According to r2SCAN+rVV10, a neutral Ge vacancy in Fe4CoGe2 (R-3m) (28-atom cell) (remark: doubtful) has a total magnetic moment per cell of 45.91 Bohr magnetons.
At the BEEF-vdW level, Mn substituting for Si in β-Si3N4 (P63/m) (1 in 18) shows a total magnetic moment per cell of 2.999 Bohr magnetons and a largest atomic spin magnetic moment of 2.494 Bohr magnetons.